DFT results

| compound | system | functional | remark | barrier ZPE correction (referenced to the adsorbed initial state) [eV] | vibrational zero-point correction to the saddle-point energy relative to the infinitely separated reactants [eV] | zero-point energy correction to the reaction energy relative to the separated reactants [eV] |
|---|---|---|---|---|---|---|
| Si(111) with a single hydrogen atom chemisorbed on each first-layer silicon atom | etch step (*Si)2SiI2 + HI(g) → (*Si)SiI3 + *SiH (HI breaking the Si-Si back bond; once the site has reacted with 1 HI), cell area 1.15 nm² | r2SCAN+rVV10 | other bonds change too | 0.01 | 0.03 | 0.01 |